DFT (LDA) run on Au3TaSe4 in #215 finished: mean electron mass = 0.17 m_e
DFT (PBEsol) run on KCaP in P-62m finished: mean electron mass = 0.16 m_e
DFT (r2SCAN) run on Sn2Ge3Si3 in #8 finished: mean electron mass = 0.20 m_e
DFT (PBEsol) run on scandium oxysulfide (Sc2O2S) in #15 finished: mean electron mass = 1.17 m_e
r²SCAN+SOC run on Zn3Mg3Se5Te in #156 finished: mean electron mass = 0.16 m_e
revTPSS run on GaAl6BN8 in #216 finished: mean electron mass = 0.41 m_e
DFT (PBEsol) run on YSc2In3N6 in #164 finished: mean electron mass = 0.35 m_e
DFT (r2SCAN) run on BaMgTl2Cl6 in #148 (remark: doubtful) finished: mean electron mass = 1.01 m_e
r²SCAN+D3(BJ) run on YLuPBiO8 in #119 finished: mean electron mass = 0.64 m_e
r²SCAN+D3(BJ) run on BiSbTe2I2 in #6 finished: mean electron mass = 0.38 m_e
DFT (PBEsol) run on RbAuH2I4 in #23 finished: mean electron mass = 0.34 m_e
DFT (r2SCAN) run on K2NaAs in F-43m finished: mean electron mass = 0.15 m_e
DFT (PBEsol) run on LaGeN2F in #63 finished: mean electron mass = 0.66 m_e
DFT (r2SCAN) run on NaAlSe2S in #8 finished: mean electron mass = 0.10 m_e
DFT (r2SCAN) run on Ag2ScBO4 in I-4 finished: mean electron mass = 0.48 m_e
LAK run on MgYNS in #123 finished: mean electron mass = 0.36 m_e
DFT (PBEsol) run on K2ScInCl6 in #148 (remark: doubtful) finished: mean electron mass = 1.29 m_e
DFT (PBEsol) run on GaB4As4Sb in I-4 finished: mean electron mass = 0.30 m_e
TASK run on SrCuCl4 in #140 (remark: not the ground state) finished: mean electron mass = 1.26 m_e
rSCAN run on SrZrO2S in P4mm finished: mean electron mass = 0.52 m_e
DFT (r2SCAN) run on Pb3Hg3S4Se2 in #156 finished: mean electron mass = 0.17 m_e
r²SCAN+D3(BJ) run on KTlO in #166 finished: mean electron mass = 0.31 m_e
DFT (r2SCAN) run on BaSr3Cd2Sb4 in #8 finished: mean electron mass = 0.17 m_e
DFT (r2SCAN) run on Sc2ZnO4 in #160 finished: mean electron mass = 0.80 m_e